Computed values

DFT-PBEsol gives BiSbWO6 in Cm, #8 (remark: doubtful: the cell and its end members may not have kept one structure) a Bi2WO6–Sb2WO6 mixing energy (C2/m endmembers as reference) of 1.879 meV/atom.